First-principles data

CuNi2In in Cmcm, orthorhombic by TPSS (remark: doubtful: it includes the strain energy of another functional's geometry) → ΔH_mix relative to Cu3In (P63/mmc) and Ni3In (P63/mmc) -25.19 meV per atom